Calculations on Mo$_2$TaN$_3$(10-10) (P-31m, No. 162) (thickness t = 12.9 Å) with r2SCAN meta-GGA yield a mean distance to the nearest neighbour of 2.124 Å, a distance between the film's outermost nuclei of 11.30 Å and a shortest distance between two atoms of 2.031 Å. With r2SCAN meta-GGA, we obtain for SnHgCu$_2$S$_4$(0 1 0) (Pmn2$_1$, No. 31) (thickness t = 13.4 Å) a mean distance to the nearest neighbour of 2.325 Å, a distance between the film's outermost nuclei of 11.64 Å and a shortest distance between two atoms of 2.240 Å.